First-principles data

Ti₃Ir₂In₃ [P6̄2m, #189] was studied in r2SCAN, where its mean Bader basin volume V_Bader of Ti equals 10.4 Å³, its mean Bader basin volume V_Bader of Ir equals 23.2 Å³ and its mean Bader basin volume V_Bader of In equals 21.2 Å³.

Within r²SCAN+rVV10, C₄H₈ClN [P2₁/c, #14] is found to have a mean Bader basin volume V_Bader of C of 12.9 Å³, a mean Bader basin volume V_Bader of H of 5.1 Å³, a mean Bader basin volume V_Bader of N of 13.1 Å³ and a mean Bader basin volume V_Bader of Cl of 34.2 Å³.